Compound & Symmetry & Case & Method & Surface energy [J/m²] \\
\hline
K$_2$MgSiO$_4$ & Pca2$_1$ & (010) surface & DFT-r2SCAN & 1.32 \\
Ba2La(CO3)3F & P21/m & (001) surface & DFT-r2SCAN & 0.51 \\